NH₃ + Si(OH)₃(OB(OH)₂) → B(OH)₂(NH₂) + Si(OH)₄ (in water), undissociated species, c = 1 mol/L, pure H2O as implicit solvent only / PBE0-D3(BJ)/SMD//B3LYP-D4 (remark: checked against only a few measurements) / change in Gibbs energy on reaction at 25 °C: 14.5 kJ/mol
formation of C* and OH* from CH* and O* on the Ir(211) facet / optB88-vdW//rev-vdW-DF2 (remark: the same calculation in rev-vdW-DF2 missed its lab check) / barrier height from the separately adsorbed reactants: 1.42 eV
Si (No. 227), pulled along [100] under a steady isostatic pressure of 8 GPa, otherwise free to deform, stress and strain zeroed after pressurization / GGA-PBEsol (remark: not checked against measurements; in r2SCAN an instability sets in before the peak) / ideal tensile strength σ_ideal at the first Cauchy stress maximum: 27.0 GPa / engineering tensile strain at peak stress: 21 %
amorphous InGaZnO4 (cooled at 3 K/ps), O atom (of a hydroxyl; neighbours Ga at 1.90 Å (which has 4 O), Ga at 2.03 Å (5 O); H at 0.978 Å; 0.98 Å from the defect) at interstitial H (charge +1; as a hydroxyl; nearest metals Ga at 2.3 Å, Ga at 2.4 Å, In at 2.6 Å, Ga at 3.0 Å and Ga at 3.0 Å), 1 eV broadening, energy scale calibrated to ZnO's measured peak / LAK with a full core hole on r2SCAN geometries (remark: such values missed their lab check; a learned potential made the glass) / O K-edge absorption threshold (taken at a cross-section of 0.25 Mb): 533.88 eV / centroid energy of the O K-edge absorption spectrum between 528 and 548 eV: 539.67 eV / oxygen K-edge absorption peak energy (1st of 2 peaks): 535.8 eV / O K-edge absorption peak energy (2nd of 2 peaks): 539.5 eV
dissociative electron ionisation of isolated MoO₂(NH₂)₂ (products: MoO₂(NH₂), NH₂⁺, 2 e⁻) / ωB97M-V//ωB97X-D3(BJ) (remark: not checked against measurements) / minimum energy thermochemically required for the reaction at 0 K: 14.82 eV
O diffusion in bulk bcc Mo / r²SCAN (remark: this method missed its lab check; the saddle lies below the minimum in this method, so it's no true barrier) / Ea (diffusion, incl. any defect formation): -0.02 eV
amorphous In-Ga-Zn oxide (In:Ga:Zn = 3:2:1), O atom (bonded to 3 Ga; 2.93 Å from the defect) at an O vacancy (charge 0; the missing O was bonded to 2 In and 1 Ga; nearest metals In at 1.8 Å, In at 2.3 Å, Ga at 2.6 Å, Ga at 3.0 Å and Ga at 3.3 Å) / HSE06 on r2SCAN geometries (remark: such values missed their lab check; a learned potential made the glass; it may ionize in a larger cell) / ¹⁷O NMR quadrupolar coupling parameter C_Q: 4.42 MHz
bare bixbyite In₂O₃(111) surface, reaction In* + 3 CH3COOH(g) → In vacancy holding 3 H + In(CH3COO)3(g) at a top In atom (originally bonded to 5 O), A = 1.78 nm² per surface cell / RPBE//r2SCAN+rVV10 (remark: r2SCAN+rVV10 missed its lab check on which materials etch) / overall reaction energy, normalised to the number of atoms removed: -0.74 eV
HfSiO4 (I41/amd), Ti on Hf's site next to interstitial H, charge +1, C1 symmetry, local vibrational mode: the highest of 4, mainly a stretch of O-H / HSE06 at r2SCAN's lattice / harm. freq.: 3444 cm⁻¹
P42/nmc-phase HfO₂ whose cation sites are 6.25% Ca and whose O sites are 3.12% vacant, the vacancies compensating the dopant, epitaxial constraint: polar phase (001), biaxial strain +2%, orientation of lowest energy for this phase, 1 SQS, Hf₃₀Ca₂O₆₂ / r2SCAN+rVV10 (remark: the tetragonal cell is distorted, and is tetragonal only on average) / effective coordination number of Ca: 6.1 / mean bond length around Ca: 2.373 angstrom / effective coordination number of Hf: 6.3 / mean bond length around Hf: 2.132 angstrom / effective coordination number of O: 3.2 / mean bond length around O: 2.139 angstrom
LaRhZn (Pnma), r2SCAN structure, axes b < a < c / LAK / areal ballistic conductance for transport normal to the (111) plane: 0.374 ×10¹⁵ S/m²
Rh self-diffusion along the Σ5 (001) twist grain boundary in fcc Rh / RPBE (remark: the same calculation in r2SCAN missed its lab check; may depend on the cell's width) / activation energy in the easiest direction minus the bulk value: -1.93 eV
CuAu-I ordered In₀.₅Ga₀.₅As, Ti interstitial defect, ordered alloy, lowest-energy configuration along the migration path / HSE06 (remark: a rival form or path lies close; not checked against measurements) / lowest principal elastic dipole moment at charge +2 and EF = Ev (positive sign: defect expands the lattice): 2.3 eV / middle eigenvalue of the elastic dipole tensor, charge state +2, EF at the valence band maximum (positive for lattice expansion): 7.1 eV / most positive principal value of the elastic dipole tensor for charge state +2, Fermi level pinned at the VBM (positive for an expansive defect): 8.6 eV
a-InGaO (In:Ga = 1:5), O vacancy holding one H (charge 0; as H on metal; the missing O was bonded to 3 Ga; nearest metals Ga at 1.7 Å, Ga at 1.8 Å, Ga at 2.2 Å, Ga at 3.4 Å and Ga at 3.5 Å) / LAK on r2SCAN geometries (remark: not checked against measurements; a learned potential made the glass; it may ionize in a larger cell; this form is never the stable one in HSE06) / standard deviation σ of the entire In, Ga and H hyperfine pattern in ESR: 339.4 mT / standard deviation of the full EPR spectrum due to In, Ga and H hyperfine splittings excluding the largest-contributing nucleus: 34.6 mT / spin delocalization (participation ratio, fraction of the ~180-atom cell): 0.045
Ru⁻ + N₂ channel in DEA to Ru(N₂) in the gas phase / CCSD(T)//ωB97X-D3(BJ) (remark: not checked against measurements; an atom's spin-orbit lowering may be too small) / minimum energy thermochemically required for the reaction at 0 K: -0.57 eV
pristine W(110), reaction Mo(C6H6)2 → Mo(C6H6)* + C6H6* at a full inhibitor layer of acetylacetone (enol) (bound by Hacac → C5H7O2* + ½ H2; 2.7 per nm²), slab cell with a surface area of 1.48 nm² / optB88-vdW//r2SCAN+rVV10 (remark: not checked against measurements; a structure isn't fully relaxed; from a constrained structure, not a true saddle; the inhibitors move aside, over an unknown barrier) / TS energy relative to separated reactants: 5.43 eV / barrier height measured from the adsorbed state: 6.19 eV / ETS(inhibited) − ETS(uninhibited), each at its best site: 8.20 eV
(Zn, Zr) co-doped layered hexagonal GaN with 4.17% Zn and 4.17% Zr on the cation sites, layers held flat, fully relaxed, single Ga₄₄Zn₂Zr₂N₄₈ SQS / LDA (remark: not checked against measurements) / relative energy with respect to the wurtzite phase: 421.4 meV per formula unit
gas-phase reaction GeCl2(NCMe) → GeCl2 + MeCN, NCMe: acetonitrile / a collision-limit estimate on CCSD(T)//PBE0-D3(BJ) (remark: not checked against measurements; at the collision or kT/h limit) / log10 k∞ (s⁻¹), upper bound, 400 °C: 13.1
bare Ru(0001) surface, N atom (bonded to 2 C and Hf, and to Ru of the surface; one of 3 alike) of intact adsorbed HfCp(NMe2)3, surface concentration Γ = 0.99 nm⁻² / PBEsol ΔSCF on r2SCAN+rVV10 geometries (remark: its lab check passed, but had no case like this) / binding energy Eb of the nitrogen 1s level with respect to the Fermi energy after calibration to one experimental line: 399.09 eV
SiH₃* on Ni-terminated δ-Ni₂Si(100) (b < a < c), lateral cell area: 1.05 nm² / r2SCAN+rVV10//rev-vdW-DF2 (remark: not checked against measurements) / mean reaction energy per adsorbate for forming the adlayer from SiH₄(g) and H₂(g), at 1.0 nm⁻²: -2.19 eV / mean reaction energy per adsorbate for forming the adlayer from SiH₄(g) and H₂(g), at 1.9 nm⁻²: -2.22 eV / mean reaction energy per adsorbate for forming the adlayer from SiH₄(g) and H₂(g), at 2.9 nm⁻²: -1.83 eV / mean reaction energy per adsorbate for forming the adlayer from SiH₄(g) and H₂(g), at 3.8 nm⁻²: -1.64 eV / mean reaction energy per adsorbate for forming the adlayer from SiH₄(g) and H₂(g), at 4.8 nm⁻²: -1.53 eV / mean reaction energy per adsorbate for forming the adlayer from SiH₄(g) and H₂(g), at 5.7 nm⁻²: -1.31 eV
gas-phase reaction CoCp(CO)2 + H2 → CoH(CO)2 + CpH / ωB97M(2)//PBE0-D3(BJ) (remark: not checked against measurements; far from the other functionals; a ground state's spin is unsure) / enthalpy of reaction at 298 K: 407.8 kJ/mol
N on O's site in amorphous In-Ga-Zn oxide (In:Ga:Zn = 1:3:2), at an O site originally bonded to Ga at 1.82 Å, Zn at 1.99 Å, Zn at 2.00 Å, Zn at 2.02 Å / r²SCAN (remark: a learned potential made the glass; not checked against measurements, and a related check on crystals missed; the RPA puts such levels lower in energy; one site in one model) / charge-state transition level (1-/1+) under the CBM: 1.00 eV
a-HfO₂ (6.7 OH/nm²), reaction O-H* + Hf(NEtMe)4 → O-Hf(NEtMe)3* + HNEtMe (Hf(NEtMe)4 = tetrakis(ethylmethylamido)hafnium) at a full inhibitor layer of trimethoxy(propyl)silane (bound by Si(nPr)(OMe)3 + H* → SiC5H13O2* + CH4O; 2.5 per nm²), cell footprint 1.19 nm², gas pressure set to 10 Pa / transition-state theory on optB88-vdW//r2SCAN+rVV10 (remark: not checked against measurements; from a constrained structure, not a true saddle; one patch of a glass that a learned potential made; with estimated vibrations) / log10(k/s⁻¹) from the adsorbed state at 250 °C: -28.1
Al(MeCp)(CH3)2 adsorbed on Al/Sc-terminated Al3Sc(111) / rev-vdW-DF2 (remark: some starts fell apart, so it may be short-lived) / d_min(Al_ads-Al_surf): 2.74 angstrom / shortest Al–Sc bond length between adsorbate and surface: 2.97 angstrom / shortest C–Sc bond length between adsorbate and surface: 2.54 angstrom / shortest H–Sc bond length between adsorbate and surface: 2.28 angstrom / r_max(Al–C), adsorbate-internal bonds: 2.27 angstrom / d_max(C-C) within the adsorbate: 1.49 angstrom
gas-phase dissociative electron attachment e⁻ + SbH2(iPr) → SbH2⁻ + iPr / CCSD(T)//ωB97X-D3(BJ) (remark: not checked against measurements) / minimum energy thermochemically required for the reaction at 0 K: 0.80 eV
CuNiSb₂ (No. 164), single-crystalline, (101̄1) top surface, in-plane current with I ⟂ [1̄21̄0], specularity parameter p = 0 at all surfaces / r2SCAN + a Boltzmann size-effect model (remark: not checked against measurements; its bulk resistivity comes from a calculation that missed its lab check) / 295 K resistivity of a square nanowire, 5 nm × 5 nm cross-section: 44.2 μΩ cm / 295 K resistivity of a square nanowire, 10 nm × 10 nm cross-section: 27.7 μΩ cm / 295 K resistivity of a square nanowire, 20 nm × 20 nm cross-section: 19.3 μΩ cm
N₂ interstitial in amorphous In-Zn oxide with a cation ratio of In:Zn = 1:1, charge 0, as an N2 molecule, with N bonded to In at 2.41 Å, and N bonded to no metal / r²SCAN (remark: a learned potential made the glass) / distance between the two bonded nitrogen atoms: 1.101 angstrom / highest defect-mode frequency in the harmonic, fixed-host approximation: 2298 cm⁻¹ / average net Bader charge on that N: -0.08 e
short-circuited thin-film capacitor of (001)-oriented P4mm BaTiO₃ contacted by the RuO₂ planes of two SrRuO₃(001) electrodes, 17 cation planes thick, ending in BaO, cubic perovskite SrRuO3 strained to fit the film, abrupt single-domain model, with Ca in place of all the outermost cations at its top interface, polarized away from the top interface / spin-polarized r2SCAN+rVV10 on geometries relaxed without spin (remark: the same calculation in HSE06 missed its lab check; sensitive to spin; a band edge is near the Fermi level in r2SCAN+rVV10, so carriers may spill into the film) / electron injection barrier at the electrode from which the polarization points away: 0.92 eV / Φn (P pointing toward the interface): 0.21 eV / Φp (P pointing away from the interface): 1.29 eV / hole barrier height for polarization directed toward the interface: 1.99 eV
gaseous CoMe(CO)3, name: tricarbonyl(methyl)cobalt / ωB97M-V//ωB97X-D3(BJ) (remark: a ground state's spin is unsure) / spin degeneracy of the electronic ground state: 1
TaSi₂ (No. 180), silicon-on-tantalum-site plus tantalum monovacancy pair / GGA-PBEsol (remark: the same calculation in r2SCAN missed its lab check on diffusion in compounds; a lower path may exist) / activation energy for migration within the ab plane: 4.98 eV / basal-plane diffusion activation energy Q, E_f + Em, stoichiometric composition at 300 °C: 9.97 eV / activation energy for basal migration, measured from the lowest-lying metastable configuration on the path: 4.74 eV / migration energy Em (∥ c): 4.59 eV / activation energy for diffusion along c (formation + migration), stoichiometric crystal at 300 °C: 9.59 eV
PbBr₂ crystal, chain structure, space group Pnma, 4 formula units per primitive cell / rev-vdW-DF2 (remark: the crystal's vibrations may need more k-points) / lowest zone-centre optical phonon wavenumber: 12 cm⁻¹
TaC (Fm-3m), randomly placed H atoms on C sites, 12.0 per 100 lattice sites, or 24% of the C sites / GGA-PBEsol / density: 14.7 g/cm^3 / relative volume difference from the pristine crystal with the same number of sites (uncertain by 0.5 percentage points or more): -2.1 %